First-principles data

[r2SCAN] Zn5SeS4 (space group P3m1): average on-site IFC (Zn) = 110 N/m, average on-site IFC (Se) = 158 N/m, average on-site IFC (S) = 148 N/m
[r²SCAN+rVV10] CaMg2SbAs (space group No. 156): average on-site IFC (Ca) = 60 N/m, average on-site IFC (Mg) = 82 N/m, average on-site IFC (Sb) = 113 N/m, average on-site IFC (As) = 96 N/m
[r2SCAN] CaNiCu (space group No. 74): ρ (I ∥ a) at 300 K = 14 μΩ cm, ρ (I ∥ b) at 300 K = 18 μΩ cm, ρc(300 K) = 14 μΩ cm
[r²SCAN+rVV10] monoclinic As2Te3: vib. free energy (50 K) = 19 meV per atom, vib. free energy (100 K) = 11 meV per atom, vib. free energy (200 K) = -18 meV per atom, vib. free energy (298 K) = -58 meV per atom, vib. free energy (600 K) = -228 meV per atom, vib. free energy (1000 K) = -512 meV per atom
[r²SCAN and r²SCAN+rVV10] half-Heusler NdPdBi: maximum polar-mode LO frequency ωLO = 147 cm^-1
[r²SCAN + SOC] CaHfS3 (space group No. 62), negative charge carriers (e⁻): S (300 K, doping 1e+18 cm⁻³) = -509 μV K⁻¹, S (300 K, doping 1e+19 cm⁻³) = -325 μV K⁻¹, S (300 K, doping 1e+20 cm⁻³) = -190 μV K⁻¹, S (300 K, doping 1e+21 cm⁻³) = -58 μV K⁻¹
[r2SCAN] CaC6 (space group R-3m): temperature coefficient of resistivity at 300 K = 0.44 % per K, electrical resistivity at 77 K = 2.3 μΩ cm, 8 nm wire resistivity at 300 K along the best of three axes = 23 μΩ cm, current-weighted electron mean free path at 300 K = 7.5 nm, Drude momentum relaxation time at 300 K = 7.3 fs, κe (Wiedemann–Franz, 300 K) = 41 W/mK
[r²SCAN and HSE06] BaCu2V2O8 (space group No. 122): static εr = 12